DFT results

Within r²SCAN, a Br-for-S substitution (Br_S) (next to 1 Mg and 3 Y) in Mg2Y3CrS8 [No. 166] (1 in 16) is found to have a unit-cell parameter a of 7.822 Å, a c of 18.66 Å, an average nearest-neighbor distance at the 4-coordinate dopant site of 2.851 Å and a relative change in mean atomic volume of 1.420 %.

Within r²SCAN, K2PdF3Br (010) [No. 38] (19.8 Å film) is found to have an electron affinity χ of 3.89 eV.

Within r²SCAN, In6Ga2PNAs6 [No. 1] is found to have an average distance from P to its 4 nearest neighbors of 2.526 Å.

B substituting for N (next to 6 V) in NbVN2 [P-6m2] (1 in 24) was studied in GGA-PBEsol, where its mean density of states in a window of roughly ±0.4 eV centred on E_F equals 0.390 states/eV per atom.